According to GGA-PBEsol, wurtzite CdSe (space group P63mc) (+2% biaxial strain in the (10-10) plane) has a lowest optical-branch frequency at the BZ center (negative for an imaginary mode) of 34.88 cm-1.